Simulation summary

When LaSrN [P4/nmm, no. 129] is calculated with SevenNet-0 (machine-learned potential) (remark: doubtful: it relaxed to a cell whose proportions differ from the given one's by over 8%), the elastic constant C11 is 36.63 GPa, the elastic constant C12 is 56.22 GPa, the elastic constant C13 is 16.06 GPa, the elastic constant C33 is 21.01 GPa and the elastic constant C44 is 12.04 GPa. We ran PET-MAD-S 1.6 (machine-learned potential) on MnZr3O [Cmcm] and found that its bulk modulus is 143 GPa. When Os$_2$Sb$_2$TeS [P$\bar{1}$, no. 2] is calculated with r²SCAN, the volume is 21 Å³ per atom. When CaGe$_4$O$_9$ [C2, no. 5] is calculated with WC (remark: doubtful), the hole mass (harmonic mean over directions) is 4.572 m_e. When FeNi5 [P4/mmm] (+2% biaxial strain in the (001) plane) is calculated with r²SCAN, the net moment is 1.1 μB per atom. When V$_2$Mo$_3$HfN$_6$ [P3m1, no. 156] is calculated with MACE-MPA-0 (machine-learned potential), the lowest optical phonon at the zone centre (negative if imaginary) is 68.94 cm⁻¹. We ran r²SCAN on Cu$_3$Au$_4$Pt [Pmmm, no. 47] and found that its density is 16.14 g/cm³, its mean distance to the nearest neighbour is 2.721 Å, its lattice constant a is 3.789 Å, its lattice constant b is 4.016 Å, its lattice constant c is 7.934 Å and its mean distance from the Pt site to its 12 nearest neighbours is 2.788 Å. When Sn$_3$HfS$_7$Te [P3m1, no. 156] is calculated with HSE (remark: doubtful: it includes the strain energy of another functional's geometry), the energy of formation is -0.7 eV per atom.